Relaxed structures from a DFT study of these cases:
- an O vacancy with added 2 H near the interface of Al2O3 on cation-terminated In0.5Ga0.5As(001)
- an O vacancy near the interface of Al2O3 on cation-terminated In0.5Ga0.5As(001)

They can include metastable forms and reference structures, such as a clean host or a free molecule. Learned potentials proposed many of the starting structures, and made any amorphous part.

A periodic cell (Al58As48Ga28H4In28O97, charge +3, net moment 1 μB), relaxed in HSE06:
263
Lattice="11.849 0 0 0 11.7451 0 0.4268 0.5867 31.418" pbc="T T T"
In 0.497 0.068 0.135
Ga 9.063 3.11 0.094
In 6.514 5.626 0.055
Ga 2.669 3.285 0.244
O 7.895 10.59 0.158
In 11.425 6.588 0.315
In 6.146 0.03 0.492
Ga 2.923 9.139 0.875
Ga 8.977 9.253 0.872
As 4.398 4.702 1.512
As 7.652 1.787 1.668
As 10.257 4.673 1.654
As 1.703 1.656 1.844
As 1.555 7.441 1.838
As 7.539 7.444 1.764
As 10.564 10.746 1.907
As 4.441 10.595 2.023
In 0.052 3.196 3.115
In 5.937 3.239 3.074
Ga 9.035 0.349 3.224
Ga 3.115 6.048 3.176
Ga 8.899 6.039 3.239
In 6.012 8.933 3.294
In 0.103 9.082 3.325
Ga 3.03 0.322 3.399
As 1.699 4.604 4.617
As 7.653 10.513 4.613
As 4.489 1.772 4.712
As 10.332 1.814 4.708
As 7.535 4.594 4.681
As 10.32 7.533 4.663
As 4.347 7.555 4.72
As 1.705 10.517 4.786
In 6.059 0.215 6.109
In 11.906 0.279 6.13
Ga 3.055 3.19 6.126
In 0.117 6.091 6.092
In 5.989 6.098 6.132
Ga 8.98 9.04 6.096
Ga 8.941 3.201 6.164
Ga 3.046 9.046 6.208
As 1.689 1.722 7.589
As 7.611 1.696 7.62
As 4.405 4.642 7.611
As 10.351 4.655 7.599
As 1.665 7.561 7.623
As 7.597 7.587 7.567
As 4.446 10.525 7.613
As 10.333 10.508 7.575
Ga 8.984 0.215 9.037
Ga 3.052 0.254 9.029
In 6.007 3.177 9.048
In 11.934 3.164 9.05
Ga 3.048 6.101 9.048
Ga 8.976 6.136 9.011
In 6.016 9.028 9.05
In 11.91 9.046 9.043
As 4.418 1.711 10.52
As 10.367 1.654 10.521
As 1.678 4.651 10.517
As 7.619 4.67 10.497
As 4.431 7.545 10.527
As 10.311 7.583 10.527
As 1.663 10.532 10.49
As 7.614 10.493 10.511
In 6.033 0.234 11.93
Ga 3.048 3.188 11.942
Ga 8.989 3.167 11.882
In 11.911 6.102 11.943
Ga 3.028 9.041 11.875
In 6.047 6.11 12.005
Ga 8.957 9.047 11.979
In 11.949 11.952 12.028
As 4.389 10.495 13.342
As 1.713 1.736 13.441
As 7.659 1.703 13.373
As 10.368 4.559 13.389
As 1.626 7.645 13.378
As 4.448 4.612 13.455
As 7.631 7.603 13.548
As 10.299 10.468 13.516
Ga 3.007 6.168 14.719
Ga 9.07 6.017 14.848
Ga 3.07 11.947 14.794
Ga 8.969 0.297 14.916
In 6.002 3.003 14.863
In 11.91 3.119 14.919
In 5.97 9.184 14.897
In 11.861 8.931 14.985
Ga 8.89 9.035 16.052
As 1.777 4.644 16.218
As 7.688 4.501 16.273
As 4.293 7.685 16.275
As 1.52 10.72 16.255
As 4.539 1.427 16.398
As 10.441 1.599 16.474
As 10.426 7.244 16.546
As 7.364 10.857 16.472
In 5.574 5.644 17.046
Ga 3.124 3.048 17.46
Ga 2.694 9.076 17.549
Ga 9.003 3.03 17.81
In 0.547 5.994 18.035
In 0.501 0.613 18.119
O 4.659 4.043 18.196
O 1.444 7.871 18.259
H 8.22 10.515 18.546
In 5.991 0.651 18.588
O 1.73 2.337 18.62
O 7.947 1.83 18.795
H 9.766 3.995 18.789
O 2.596 10.036 19.166
O 8.421 10.505 19.5
H 7.146 5.809 19.601
O 4.045 0.894 19.696
Al 4.826 4.836 19.74
O 3.581 5.976 19.707
O 0.81 4.823 19.813
O 6.25 6.072 19.838
Al 1.094 8.701 19.756
O 11.347 9.477 19.921
O 5.523 10.462 19.868
O 11.551 11.959 20.012
Al 1.288 3.149 20.114
Al 10.153 10.814 20.237
Al 3.785 10.902 20.167
Al 8.195 1.709 20.532
O 11.882 7.251 20.602
Al 7.034 10.091 20.688
O 6.449 1.393 20.815
Al 4.444 2.097 20.935
O 11.589 2.676 20.861
O 5.407 3.69 20.938
O 2.328 8.327 21
Al 3.16 6.834 21.087
O 9.445 0.624 21.202
O 2.84 3.157 21.156
Al 0.436 5.727 21.27
O 7.173 8.409 21.34
O 8.599 3.283 21.379
Al 6.241 6.913 21.531
Al 10.939 8.517 21.472
O 9.534 9.755 21.58
Al 11.467 1.008 21.728
O 3.089 10.677 21.836
Al 10.368 3.426 21.953
Al 6.908 3.782 21.997
O 2.082 5.758 22.078
O 4.592 6.991 22.084
O 7.257 11.12 22.107
O 10.944 5.069 22.237
O 1.317 1.067 22.413
O 4.397 1.061 22.374
O 6.945 5.524 22.4
O 9.86 7.484 22.501
Al 2.163 9.27 22.495
Al 6.14 0.728 22.575
Al 2.818 4.189 22.632
O 0.357 9.129 22.599
Al 8.484 8.621 22.665
Al 9.07 11.336 22.857
O 10.947 11.483 23.002
Al 2.841 12.063 22.985
O 6.662 2.498 23.141
O 10.972 2.341 23.22
O 4.199 4.737 23.558
Al 10.244 6.144 23.578
O 1.46 3.802 23.693
O 2.9 8.153 23.681
Al 3.801 6.596 23.844
O 8.852 1.065 23.899
Al 1.051 2.077 23.888
O 7.572 7.698 23.91
O 8.741 9.902 23.895
Al 11.854 10.301 23.901
Al 7.239 6.008 24.138
O 1.86 10.431 24.109
O 8.931 5.198 24.254
O 2.755 1.375 24.43
O 6.248 12.13 24.388
Al 7.365 1.719 24.548
O 11.746 6.432 24.483
Al 1.117 5.177 24.835
O 5.29 6.756 24.776
Al 10.262 1.663 24.936
Al 2.445 9.043 25.145
O 12.042 1.411 25.246
Al 4.987 4.679 25.243
O 6.761 4.691 25.189
O 2.675 5.878 25.205
Al 8.191 8.91 25.24
O 11.084 9.588 25.3
O 6.38 9.523 25.446
O 9.501 7.548 25.576
Al 8.542 4.123 25.73
O 10.26 3.371 25.787
Al 11.432 7.822 25.783
Al 3.691 1.487 25.949
Al 6.096 11.207 25.901
O 7.885 2.48 25.977
O 4.586 3.061 25.954
Al 5.424 8.142 25.959
O 1.295 8.324 26.229
O 3.765 8.751 26.239
O 9.73 12.231 26.29
O 1.028 4.326 26.37
O 4.574 11.808 26.511
O 8.623 9.676 26.792
Al 10.294 10.515 26.768
Al 0.729 1.05 26.872
O 4.518 5.367 26.918
Al 11.402 3.663 27.146
Al 2.633 5.082 27.084
Al 9.4 6.645 27.102
O 11.165 6.578 27.09
O 6.617 7.427 27.089
O 12.096 11.182 27.111
O 2.379 1.492 27.159
O 8.697 5.054 27.248
O 6.947 12.053 27.234
Al 8.457 1.28 27.401
Al 2.633 8.094 27.632
Al 4.855 3.672 27.747
O 11.526 2.056 27.887
O 1.934 6.454 27.986
Al 7.659 8.81 28.12
O 3.115 3.801 28.241
Al 5.61 6.33 28.161
O 10.86 9.426 28.235
O 4.912 2.088 28.436
O 4.196 7.551 28.415
Al 5.445 12.124 28.4
O 8.657 2.686 28.488
O 6.238 4.626 28.485
Al 12.131 6.195 28.493
O 8.892 7.447 28.518
O 6.085 9.668 28.457
Al 0.404 10.383 28.648
Al 7.97 4.238 28.743
O 11.744 4.488 28.723
O 2.006 9.524 28.693
Al 3.085 1.948 28.8
O 9.269 12.075 28.851
O 3.744 11.901 29.158
Al 10.663 1.317 29.29
Al 5.213 8.55 29.46
Al 10.028 8.462 29.504
O 8.481 9.508 29.56
O 11.477 7.188 29.714
O 6.209 7.108 29.761
Al 3.06 10.473 29.784
Al 8.108 11.166 29.823
O 11.802 11.715 29.765
O 1.694 2.102 29.922
O 6.543 12.018 29.857
Al 0.625 3.511 30.062
O 8.299 4.745 30.449
O 10.871 2.647 30.563
O 4.197 9.366 30.597
H 4.106 3.186 30.67
O 1.499 4.623 31.076
O 10.469 8.782 31.219
O 2.168 10.761 31.26

A periodic cell (Al58As48Ga28H4In28O97, charge +2), relaxed in HSE06:
263
Lattice="11.849 0 0 0 11.7451 0 0.4268 0.5867 31.418" pbc="T T T"
In 6.509 5.625 0.036
In 0.506 0.051 0.124
Ga 9.064 3.099 0.082
O 7.885 10.554 0.135
Ga 2.671 3.288 0.246
In 11.41 6.582 0.3
In 6.147 0.015 0.468
Ga 2.936 9.124 0.868
Ga 8.977 9.238 0.866
As 4.394 4.716 1.516
As 7.642 1.781 1.659
As 10.249 4.671 1.655
As 1.695 1.657 1.839
As 1.544 7.443 1.837
As 7.53 7.442 1.764
As 10.557 10.744 1.898
As 4.439 10.599 2.017
In 0.051 3.203 3.124
In 5.934 3.25 3.079
Ga 9.031 0.353 3.228
Ga 8.894 6.049 3.248
Ga 3.11 6.062 3.191
In 6.012 8.945 3.303
In 0.099 9.094 3.333
Ga 3.026 0.331 3.401
As 1.69 4.621 4.632
As 7.644 10.531 4.629
As 4.476 1.791 4.719
As 10.322 1.828 4.716
As 7.522 4.617 4.694
As 4.343 7.576 4.736
As 10.307 7.557 4.676
As 1.692 10.541 4.796
In 6.05 0.243 6.127
In 0.109 6.121 6.109
Ga 8.972 9.069 6.13
In 11.9 0.307 6.162
Ga 3.047 3.211 6.154
Ga 8.932 3.226 6.179
In 5.99 6.132 6.169
Ga 3.038 9.076 6.225
As 7.594 1.733 7.637
As 1.673 1.757 7.63
As 4.393 4.675 7.636
As 10.338 4.691 7.61
As 1.649 7.602 7.639
As 7.591 7.629 7.618
As 4.429 10.565 7.631
As 10.315 10.551 7.61
Ga 3.041 0.284 9.078
Ga 8.966 0.273 9.083
In 6 3.214 9.086
In 11.916 3.22 9.089
Ga 3.033 6.146 9.073
Ga 8.986 6.169 9.063
In 6.003 9.094 9.095
In 11.897 9.088 9.079
As 7.616 4.703 10.532
As 4.409 7.595 10.543
As 1.64 10.568 10.539
As 10.335 1.737 10.565
As 4.402 1.759 10.56
As 1.649 4.721 10.551
As 10.33 7.617 10.581
As 7.589 10.572 10.563
Ga 2.995 9.056 11.936
In 6.035 0.337 12.021
Ga 8.983 3.246 11.992
Ga 3.024 3.256 11.965
In 6.052 6.178 12.01
Ga 8.938 9.089 12.002
In 11.918 0.279 12.05
In 11.948 6.179 12.064
As 4.362 10.542 13.34
As 4.434 4.697 13.442
As 1.647 1.848 13.464
As 7.614 1.837 13.508
As 10.327 4.708 13.512
As 7.607 7.642 13.539
As 10.291 10.525 13.489
As 1.678 7.677 13.554
Ga 3.02 12.017 14.739
Ga 8.948 0.294 14.9
Ga 3.115 6.166 14.896
In 5.916 9.147 14.852
In 5.963 3.26 14.977
In 11.884 3.251 15.005
Ga 9.031 6.195 15.011
In 11.764 8.997 15.021
As 1.509 10.755 16.22
As 4.51 1.486 16.273
As 10.362 1.66 16.445
As 1.861 4.626 16.376
As 7.385 10.722 16.352
As 7.595 4.702 16.472
As 4.47 7.653 16.463
As 10.474 7.39 16.653
Ga 8.91 9.103 17.298
Ga 2.824 9.17 17.442
Ga 3.081 2.843 17.62
Ga 8.875 3.018 17.809
In 6.512 6.667 17.813
In 0.332 0.547 18.036
In 6.024 0.476 18.222
O 1.485 8.074 18.247
H 7.672 8.081 18.215
H 9.149 11.336 18.206
In 1.279 6.023 18.43
O 9.588 10.536 18.526
O 1.646 2.094 18.643
O 7.867 1.604 18.736
O 4.3 3.375 18.933
H 9.6 3.73 18.995
O 2.732 10.124 19.149
O 4.308 0.776 19.574
O 3.226 5.97 19.592
Al 1.342 9.044 19.691
O 0.772 4.551 19.841
Al 4.602 4.874 19.766
O 5.959 6.04 19.753
O 5.677 10.338 19.862
O 11.657 11.818 20.026
Al 1.219 2.9 20.139
O 11.472 9.337 20.181
Al 10.241 10.692 20.213
Al 3.982 10.886 20.18
Al 8.175 1.748 20.481
Al 4.439 2.275 20.589
O 12.067 6.913 20.562
O 6.463 1.942 20.948
O 11.498 2.536 20.887
Al 7.002 9.991 20.939
O 2.335 8.382 21.008
O 9.39 0.562 21.075
Al 2.993 6.791 21.101
O 8.873 9.774 21.082
O 2.69 2.977 21.171
O 5.065 3.944 21.22
Al 0.457 5.407 21.322
O 8.616 3.235 21.418
Al 6.11 6.709 21.413
Al 11.291 8.151 21.476
O 6.947 8.273 21.459
Al 11.445 0.885 21.687
O 3.199 10.675 21.844
Al 6.77 3.666 21.916
Al 10.312 3.314 22.005
O 4.465 6.801 22.024
O 2.088 5.61 22.11
O 7.098 11.36 22.059
O 4.356 1.215 22.165
O 10.921 4.946 22.308
O 1.264 0.94 22.426
O 6.929 5.445 22.36
O 9.929 7.472 22.385
Al 8.451 8.473 22.512
Al 6.042 0.983 22.579
Al 2.925 4.035 22.601
Al 2.245 9.278 22.552
O 0.438 8.925 22.698
O 10.852 11.229 22.75
Al 8.927 11.363 22.732
Al 2.914 12.162 22.837
O 10.953 2.202 23.244
O 6.623 2.604 23.311
Al 10.223 6.12 23.583
O 1.491 3.708 23.672
O 4.173 4.65 23.677
O 2.976 8.115 23.678
O 8.712 9.831 23.657
Al 3.808 6.505 23.84
Al 11.834 10.214 23.838
O 8.824 0.992 23.902
Al 1.035 1.998 23.871
O 7.694 7.605 23.896
Al 7.207 5.946 24.078
O 1.829 10.347 24.107
O 8.929 5.153 24.241
O 2.801 1.322 24.374
O 11.759 6.385 24.443
O 6.148 12.172 24.389
Al 7.353 1.683 24.591
O 5.339 6.755 24.687
Al 1.133 5.112 24.779
Al 10.247 1.623 24.954
Al 8.25 8.883 25.115
Al 2.455 8.985 25.137
O 12.039 1.305 25.225
O 6.789 4.688 25.239
O 2.636 5.887 25.212
Al 5.039 4.545 25.251
O 11.058 9.57 25.263
O 6.41 9.506 25.357
O 9.573 7.507 25.513
Al 8.551 4.103 25.712
Al 11.462 7.779 25.747
O 10.28 3.332 25.769
Al 3.708 1.412 25.919
Al 5.449 8.119 25.869
Al 6.086 11.174 25.868
O 7.93 2.448 25.992
O 4.641 2.958 25.981
O 1.296 8.301 26.228
O 3.785 8.699 26.229
O 1.034 4.278 26.334
O 9.731 12.194 26.296
O 4.572 11.74 26.536
O 8.632 9.633 26.696
Al 10.305 10.477 26.743
Al 0.732 0.999 26.858
O 4.524 5.313 26.873
Al 2.631 5.056 27.039
O 2.385 1.448 27.122
Al 11.418 3.631 27.126
O 11.188 6.545 27.067
Al 9.426 6.615 27.051
O 6.595 7.416 27.053
O 12.101 11.135 27.108
O 8.732 5.022 27.238
O 6.952 12.024 27.2
Al 8.457 1.255 27.407
Al 2.643 8.051 27.622
Al 4.857 3.625 27.755
O 11.533 2.018 27.869
O 1.939 6.414 27.977
Al 7.645 8.787 28.041
Al 5.606 6.306 28.122
O 3.11 3.764 28.206
O 10.847 9.4 28.219
O 8.889 7.431 28.448
O 4.189 7.503 28.424
O 6.067 9.654 28.403
Al 5.431 12.069 28.374
O 4.912 2.048 28.465
O 8.651 2.659 28.504
O 6.241 4.604 28.467
Al 12.136 6.165 28.481
Al 0.397 10.343 28.646
Al 7.978 4.224 28.728
O 11.757 4.455 28.704
O 1.998 9.476 28.694
Al 3.08 1.907 28.772
O 9.267 12.052 28.852
O 3.723 11.861 29.138
Al 10.667 1.292 29.282
Al 5.219 8.529 29.428
Al 10.003 8.432 29.469
O 8.457 9.479 29.496
O 6.23 7.095 29.727
O 11.457 7.154 29.697
Al 3.053 10.434 29.774
Al 8.099 11.131 29.802
O 11.804 11.686 29.758
O 6.532 11.973 29.835
O 1.7 2.076 29.905
Al 0.633 3.488 30.048
O 8.305 4.74 30.436
O 10.877 2.628 30.552
O 4.21 9.342 30.583
H 4.115 3.204 30.674
O 1.496 4.606 31.065
O 10.443 8.766 31.186
O 2.171 10.736 31.254

A periodic cell (Al58As48Ga28H4In28O97, charge +2), relaxed in HSE06:
263
Lattice="11.849 0 0 0 11.7451 0 0.4268 0.5867 31.418" pbc="T T T"
In 6.52 5.645 0.032
In 0.515 0.076 0.115
Ga 9.078 3.118 0.084
O 7.9 10.591 0.126
Ga 2.683 3.304 0.241
In 11.424 6.613 0.303
In 6.159 0.048 0.457
Ga 2.947 9.155 0.862
Ga 8.986 9.271 0.858
As 4.401 4.741 1.512
As 7.652 1.808 1.662
As 10.261 4.699 1.652
As 1.702 1.681 1.838
As 1.556 7.476 1.838
As 7.539 7.472 1.755
As 10.565 10.776 1.895
As 4.451 10.632 2.009
In 0.062 3.233 3.119
In 5.943 3.281 3.075
Ga 9.04 0.382 3.226
Ga 3.12 6.091 3.187
Ga 8.903 6.08 3.24
In 6.022 8.976 3.294
In 0.107 9.126 3.329
Ga 3.036 0.361 3.396
As 1.697 4.654 4.631
As 7.65 10.563 4.627
As 4.482 1.825 4.716
As 10.33 1.862 4.714
As 7.529 4.651 4.69
As 4.352 7.61 4.729
As 10.313 7.59 4.672
As 1.7 10.575 4.793
In 6.056 0.28 6.121
In 0.113 6.154 6.106
Ga 8.979 9.102 6.125
In 11.91 0.343 6.156
Ga 3.055 3.246 6.15
Ga 8.94 3.262 6.173
In 5.997 6.168 6.162
Ga 3.047 9.11 6.218
As 1.679 1.795 7.628
As 7.6 1.771 7.632
As 4.401 4.713 7.632
As 10.338 4.73 7.611
As 1.656 7.638 7.632
As 7.596 7.665 7.616
As 4.432 10.605 7.626
As 10.323 10.587 7.604
Ga 3.045 0.323 9.076
Ga 8.972 0.31 9.072
In 6.011 3.259 9.081
In 11.921 3.26 9.082
Ga 3.039 6.184 9.067
Ga 8.984 6.207 9.065
In 6.009 9.138 9.085
In 11.906 9.124 9.07
As 1.649 4.766 10.545
As 7.611 4.75 10.548
As 4.412 7.644 10.534
As 1.639 10.608 10.537
As 4.412 1.803 10.552
As 10.334 1.778 10.555
As 10.337 7.658 10.576
As 7.596 10.612 10.558
Ga 3.029 3.298 11.949
Ga 2.999 9.099 11.931
In 11.905 0.315 12.042
In 6.048 0.385 12.011
Ga 8.99 3.286 11.989
In 6.04 6.237 12.02
Ga 8.946 9.129 11.994
In 11.947 6.221 12.064
As 4.383 10.579 13.324
As 1.65 1.881 13.428
As 4.391 4.774 13.437
As 7.627 1.878 13.508
As 10.359 4.719 13.516
As 7.627 7.692 13.547
As 10.27 10.575 13.499
As 1.68 7.719 13.553
Ga 3.017 0.306 14.694
Ga 8.958 0.357 14.94
In 5.975 3.357 14.91
Ga 3.064 6.197 14.946
In 5.925 9.196 14.858
In 11.958 3.291 15.02
Ga 9.009 6.174 14.978
In 11.808 9.094 14.997
As 4.427 1.666 16.179
As 1.534 10.818 16.215
As 4.484 7.69 16.437
As 7.349 10.809 16.374
As 10.413 1.701 16.458
As 1.749 4.769 16.479
As 7.588 4.752 16.465
As 10.405 7.505 16.597
Ga 2.803 9.156 17.396
Ga 8.813 9.173 17.404
Ga 3.055 3.002 17.633
Ga 8.948 3.121 17.788
In 6.479 6.702 17.822
In 0.391 0.591 18.083
In 5.99 0.798 18.083
O 1.53 8 18.175
In 0.442 6.216 18.258
H 7.658 8.133 18.256
H 9.029 11.373 18.327
O 9.461 10.562 18.628
O 7.906 1.75 18.7
O 1.675 2.173 18.655
O 4.422 3.289 18.894
H 9.704 3.916 18.904
O 2.62 10.147 19.07
O 4.379 0.7 19.556
O 3.466 5.892 19.563
Al 1.367 8.96 19.619
Al 4.769 4.796 19.734
O 0.757 4.689 19.773
O 6.155 5.964 19.756
O 11.593 9.434 19.968
Al 1.239 3.048 20.112
O 5.291 9.925 20.056
O 11.65 11.924 20.061
Al 10.331 10.713 20.211
Al 3.829 10.85 20.151
O 11.745 6.997 20.404
Al 8.205 1.692 20.455
Al 4.482 2.22 20.593
O 6.52 1.745 20.945
O 11.541 2.59 20.867
O 2.319 8.287 20.945
Al 3.136 6.76 20.979
O 9.303 0.422 21.057
O 2.744 3.054 21.129
O 5.241 3.845 21.156
Al 0.429 5.585 21.234
Al 6.523 9.826 21.163
Al 11.006 8.349 21.325
O 9.488 9.492 21.264
O 8.655 3.197 21.377
Al 6.209 6.658 21.405
O 7.109 8.221 21.443
Al 11.53 0.955 21.729
O 3.05 10.665 21.804
Al 6.866 3.637 21.922
Al 10.359 3.348 21.973
O 2.08 5.689 22.014
O 4.562 6.86 22.003
O 4.369 1.138 22.149
O 7.066 11.161 22.085
O 10.999 4.953 22.285
O 1.321 1.028 22.434
O 7.004 5.41 22.375
O 9.951 7.366 22.464
Al 2.141 9.219 22.475
Al 6.071 0.911 22.563
Al 2.874 4.114 22.562
Al 8.569 8.454 22.561
O 0.336 8.966 22.558
Al 9.008 11.333 22.761
O 10.904 11.346 22.832
Al 2.911 12.128 22.85
O 10.961 2.235 23.221
O 6.645 2.56 23.278
O 4.171 4.698 23.592
Al 10.303 6.055 23.572
O 2.925 8.102 23.63
O 1.513 3.747 23.679
O 8.743 9.831 23.702
Al 3.816 6.539 23.783
Al 11.809 10.183 23.807
O 8.832 0.991 23.88
Al 1.112 2.031 23.904
O 7.675 7.617 23.912
Al 7.303 5.93 24.073
O 1.781 10.308 24.072
O 8.984 5.134 24.255
O 2.831 1.305 24.387
O 6.176 12.145 24.375
O 11.781 6.379 24.49
Al 7.366 1.673 24.58
O 5.299 6.734 24.717
Al 1.162 5.127 24.808
Al 10.275 1.635 24.926
Al 8.24 8.876 25.146
Al 2.432 8.97 25.101
O 12.066 1.372 25.234
Al 5.027 4.658 25.221
O 6.802 4.705 25.226
O 2.678 5.881 25.214
O 11.06 9.558 25.259
O 6.399 9.502 25.363
O 9.548 7.525 25.571
Al 8.564 4.099 25.727
O 10.287 3.335 25.781
Al 11.444 7.777 25.766
Al 3.736 1.454 25.927
O 4.625 3.034 25.947
Al 5.437 8.113 25.878
Al 6.1 11.172 25.873
O 7.93 2.45 25.98
O 1.291 8.297 26.225
O 3.771 8.716 26.195
O 9.749 12.208 26.272
O 1.057 4.287 26.352
O 4.596 11.774 26.535
O 8.626 9.664 26.71
Al 10.311 10.489 26.727
Al 0.749 1.02 26.859
O 4.539 5.353 26.897
O 2.403 1.473 27.123
Al 11.432 3.643 27.13
Al 2.652 5.076 27.053
O 11.183 6.545 27.09
Al 9.421 6.62 27.086
O 6.601 7.437 27.065
O 12.106 11.155 27.094
O 6.972 12.031 27.194
O 8.731 5.025 27.251
Al 8.476 1.265 27.392
Al 2.642 8.076 27.605
Al 4.874 3.658 27.73
O 11.55 2.034 27.877
O 1.95 6.434 27.983
Al 5.613 6.329 28.134
Al 7.653 8.809 28.052
O 3.132 3.787 28.219
O 10.856 9.413 28.211
O 4.93 2.071 28.424
O 4.196 7.547 28.408
O 6.08 9.685 28.413
Al 5.448 12.093 28.362
O 8.656 2.665 28.5
O 6.251 4.624 28.479
Al 12.148 6.179 28.491
O 8.887 7.444 28.48
Al 0.404 10.363 28.632
Al 7.98 4.227 28.735
O 11.766 4.469 28.712
O 2.007 9.506 28.683
Al 3.101 1.936 28.769
O 9.285 12.062 28.836
O 3.744 11.892 29.142
Al 10.676 1.307 29.279
Al 5.221 8.559 29.426
Al 10.015 8.455 29.473
O 8.469 9.502 29.506
O 6.22 7.118 29.737
O 11.472 7.176 29.703
Al 3.061 10.464 29.766
Al 8.11 11.158 29.792
O 11.815 11.702 29.753
O 6.548 12.01 29.827
O 1.718 2.095 29.907
Al 0.645 3.502 30.049
O 8.312 4.751 30.441
O 10.888 2.64 30.556
O 4.213 9.372 30.58
H 4.134 3.216 30.678
O 1.508 4.623 31.064
O 10.46 8.796 31.188
O 2.18 10.764 31.249
